Calculated properties

## tetragonal ordered Ge0.25Si0.75 [P-4m2], iron in an interstitial position (Fe_i), ordered alloy
HSE06 results
nearest-neighbour distance d_NN of Fe (neighbour: Si), charge +1: 2.45 angstrom

## zinc-blende SiC, iron replacing carbon (Fe_C)
HSE06 results
nearest-neighbour distance d_NN of Fe (neighbour: Si), charge 0: 2.05 angstrom
displacement of Fe from the lattice site in charge state 0: 1.19 angstrom